Simulation summary

| Crystal | Symmetry | System | Functional | Remark | Conductance in the ballistic limit [G₀] | Specific ballistic conductance Gb/A [×10¹⁵ S/m²] | (G_bal/A)/(G_bal/A)_bulk | (σ/τ)/(σ/τ)_bulk at equal constant τ |
|---|---|---|---|---|---|---|---|---|
| AlPt | P213 | isolated [111] nanowire with a diameter of 0.42 nm, made, 8 atoms per repeat, as Al4Pt4, 300 K, current along the wire | PBEsol on rescaled r2SCAN geometries | not checked against measurements; partly reconstructed from the ideal cut; gapped, so only thermal carriers conduct and the value is very unsure | 0.0011 | 0.0006 | 0.0030 | 0.0010 |
| NiSi | Pnma | isolated [010] nanowire with a diameter of 0.43 nm, made, 4 atoms per repeat, as Ni2Si2, 300 K, current along the wire | RPBE on rescaled r2SCAN geometries | not checked against measurements; gapped, so only thermal carriers conduct and the value is very unsure | 0.0512 | 0.0270 | 0.0479 | 0.0246 |